Calculated properties

Formula  Space group  Case  Functional  Remark  Result
O2Sb3Sr6(101) slab  I4/mmm, no. 139  film thickness 4.9 Å  DFT (PBEsol)  -  N(E) within ~0.2 eV of EF 0.700 states/eV per atom
VMoSi  P-62m  (10-10) surface, 23.0 Å film  r2SCAN meta-GGA  -  N(E) within ~0.2 eV of EF 0.560 states/eV per atom
O4RuW  Cmmm, no. 65  -  r2SCAN meta-GGA  -  N(E) within ~0.2 eV of EF 0.398 states/eV per atom
AgCo3  P-6m2, no. 187  -  DFT (PBEsol)  -  N(E) within ~0.2 eV of EF 0.985 states/eV per atom; average electron speed at the Fermi level 2.792 10⁵ m/s; spin polarization near EF -66.12 %; shear modulus (VRH average) 64.29 GPa; Young's modulus (Voigt–Reuss–Hill average) 173.4 GPa; C11 302.4 GPa
AuY3Zn2  P-3m1, no. 164  -  vdW-DF3-opt2  -  N(E) within ~0.2 eV of EF 0.838 states/eV per atom
AgInS2  Pmn21  -  r2SCAN+D4  -  N(E) within ~0.2 eV of EF 0.037 states/eV per atom
Fe6Ga(10-11) slab  R-3m, no. 166  film thickness 10.2 Å  r2SCAN meta-GGA  -  N(E) within ~0.2 eV of EF 0.540 states/eV per atom; spin polarization near EF -39.68 %; max. atomic spin moment ms 3.059 μ_B
NiAs-type AlP  P63/mmc  -  r2SCAN+rVV10  -  N(E) within ~0.2 eV of EF 0.121 states/eV per atom
Al4CoCuRu2  -  thin (110)-oriented layer, approximately 8 Å thick, with Ir on the outermost Al sites  DFT (PBEsol)  -  N(E) within ~0.2 eV of EF 0.874 states/eV per atom; spin polarization near EF -15.46 %; max. atomic spin moment ms 1.232 μ_B
IrNbTaTi(110) slab  F-43m, no. 216  film thickness 13.4 Å  MS-B86bl  -  N(E) within ~0.2 eV of EF 0.885 states/eV per atom
CmPd3(111) slab  Pm-3m, no. 221  film thickness 9.4 Å  DFT-LDA  not the ground state  N(E) within ~0.2 eV of EF 0.391 states/eV per atom; spin polarization near EF 17.23 %; max. atomic spin moment ms 6.610 μ_B
Ag3Au3Mg2(010) slab  Immm, no. 71  film thickness 9.6 Å  DFT (PBEsol)  doubtful  N(E) within ~0.2 eV of EF 0.312 states/eV per atom
AlCaCu2(11-20) slab  R3m, no. 160  film thickness 10.4 Å  DFT (PBEsol)  -  N(E) within ~0.2 eV of EF 0.567 states/eV per atom
Ag4Au5Ge(101) slab  P4/mmm, no. 123  film thickness 8.6 Å  MS-B86bl  -  N(E) within ~0.2 eV of EF 0.329 states/eV per atom
AgW7(100) slab  Cmmm, no. 65  film thickness 7.9 Å  r2SCAN+SOC  -  N(E) within ~0.2 eV of EF 0.675 states/eV per atom
PuCl3  P63/m  (0001) surface, 8.3 Å film  r2SCAN meta-GGA  doubtful  N(E) within ~0.2 eV of EF 1.206 states/eV per atom; spin polarization near EF 100 %
Nb2ScSi2  P4/mbm, no. 127  -  DFT (PBEsol)  -  N(E) within ~0.2 eV of EF 0.458 states/eV per atom; shear modulus (VRH average) 121.0 GPa; Young's modulus (Voigt–Reuss–Hill average) 292.5 GPa; C11 330.3 GPa; C12 71.10 GPa; C13 103.0 GPa
Co3Pt(100) slab  I4/mmm, no. 139  film thickness 7.2 Å  HSE06 hybrid DFT  doubtful: the cells may be in different spin or electronic states, so their differences needn't come from the stated change  N(E) within ~0.2 eV of EF 0.220 states/eV per atom; spin polarization near EF -20.94 %; max. atomic spin moment ms 2.285 μ_B
Cu2Hf3PtZn3(10-10) slab  P-62m, no. 189  film thickness 5.9 Å  DFT (PBEsol)  -  N(E) within ~0.2 eV of EF 1.242 states/eV per atom
Al2N2Ti3V(11-20) slab  P3m1, no. 156  film thickness 7.3 Å  MS1  -  N(E) within ~0.2 eV of EF 0.580 states/eV per atom
Ti3TaMn2  -  (101) film, about 11 Å thick (on the ordered crystal's own axes), with Cu for the outermost Mn  r2SCAN meta-GGA  -  N(E) within ~0.2 eV of EF 0.930 states/eV per atom
RuPtNi2Al2  P4mm  (110) surface, 5.9 Å film  DFT (PBEsol)  -  N(E) within ~0.2 eV of EF 0.930 states/eV per atom
GaIn2Sr4(10-11) slab  R-3m, no. 166  film thickness 9.5 Å  WC  -  N(E) within ~0.2 eV of EF 1.286 states/eV per atom
KRh2P2  I4/mmm  -  vdW-DF3-opt1  -  N(E) within ~0.2 eV of EF 0.318 states/eV per atom